Computed values

Calculations on the reaction Si-H* + MoOCl4 → Si-(MoOCl4·H)* on Si(100)(2×1) saturated with one NH<sub>2</sub>/H pair per dimer (all NH<sub>2</sub> on one side of the row) (1.18 nm² surface unit cell) with r2SCAN+rVV10 yield a H–Mo separation at the saddle point for the bond that forms of 1.93 Å, an O–Si separation at the saddle point for the bond that forms of 2.18 Å, a d<sub>TS</sub>(Si–H) of the bond cleaved in the reaction of 1.57 Å and a minimum possible magnitude of the transition state's imaginary frequency of 174 1/cm.